Computed values

At the PBE0-D3(BJ)/SMD//B3LYP-D4 with 12 explicit outer waters level, the protolytic equilibrium [Sb(C₂O₄)(OH)(H₂O)] ⇌ [Sb(C₂O₄)(OH)₂]⁻ + H⁺ in aqueous medium (ligand, in any protonation state: oxalate) (remark: the same calculation in ωB97M-V/SMD missed its lab check; the method's mean absolute error on like measurements is 2.2 log units) shows an acid dissociation exponent at 25 °C of 2.2. According to PBE0-D3(BJ)/SMD//B3LYP-D4 with no outer waters and a literature proton hydration energy, the aqueous equilibrium [Pb(C3H4N2)(H2O)3]²⁺ ⇌ [Pb(C3H4N2)(OH)(H2O)2]⁺ + H⁺ (ligand, in any protonation state: imidazole) (remark: the same calculation in ωB97M-V/SMD missed its lab check; the method's mean absolute error on like measurements is 4.1 log units) has an acid dissociation exponent at 25 °C of 8.5.